Calculated properties

Formula  Space group  Method  ΔHf [eV/atom]
CdIn3AsSe4  C2221  r2SCAN+rVV10  -0.63
SrGe3Si4  R-3m  PBEsol  -0.16